Compound, Space group, Case, Method, Remark, εzz (z normal to the (11-20) plane) [%]
trigonal ReRu4Ir3, P3m1, "(11-20) biaxial strain, ε = -3%", PBEsol, -, 2.455
MnZn4S5, P3m1, -0.8% biaxial strain in the (11-20) plane, PBE, -, 0.700
hexagonal WCr3N4, P-6m2, "(11-20) biaxial strain, ε = -1.6%", PBE, doubtful, 1.019
LaB2, P6/mmm, +3% biaxial strain in the (11-20) plane, PBEsol, -, -2.990
rhombohedral ScAlO3, R32, "(11-20) biaxial strain, ε = +0.75%", PBEsol, -, -0.585
LaLuAl2O6, P-3m1, +2.25% biaxial strain in the (11-20) plane, r2SCAN, -, -2.694
rhombohedral ordered Ge0.75Si0.25, R3m, "(11-20) biaxial strain, ε = -2.4%", PBEsol, -, 1.330
trigonal Cd6S3SeTe2, P3m1, "(11-20) biaxial strain, ε = +3%", LDA, -, -3.064
Ce2CdHgO6, R32, +3.6% biaxial strain in the (11-20) plane, PBEsol, -, -4.062
rhombohedral InGaO3, R3c, "(11-20) biaxial strain, ε = -3%", PBE, -, 2.375
calcite-type ScBO3, -, "(11-20) biaxial strain, ε = -2%", PBE, -, 1.426
MnSe, P63/mmc, +1.2% biaxial strain in the (11-20) plane, PBEsol, not the ground state, -0.690
rhombohedral MgCdSTe, R3m, "(11-20) biaxial strain, ε = -1%", PBE, -, 0.874
hexagonal Mg2In2O5, P63/mmc, "(11-20) biaxial strain, ε = +2%", r2SCAN, -, -1.941
hexagonal W6MoN7, P-6m2, "(11-20) biaxial strain, ε = +1%", PBEsol, -, -0.688
rhombohedral RbYS2, R-3m, "(11-20) biaxial strain, ε = -1%", PBE, -, 0.568